Calculated properties

Within r²SCAN, Cr3Si-type Mo3Sn is found to have a bulk modulus K of 230 GPa.

Yb4As2O (#139) was studied in r²SCAN, where its bulk modulus K equals 70 GPa.

Within r²SCAN, Cs2Al2Sb2O7 (#164) is found to have a bulk modulus K of 46 GPa.

Ba2Be2O(BO3)2 (#149) was studied in r²SCAN, where its bulk modulus K equals 110 GPa.

Rb4Pb2Ti3O7 (#2) (NM calculation) was studied in r2SCAN+rVV10, where its bulk modulus K equals 27 GPa.

Within r²SCAN, Ni3Sb (#59) is found to have a bulk modulus K of 188 GPa.

ScIn3 (#139) was studied in r²SCAN, where its bulk modulus K equals 66 GPa.

TiCoB (#189) was studied in r²SCAN, where its bulk modulus K equals 252 GPa.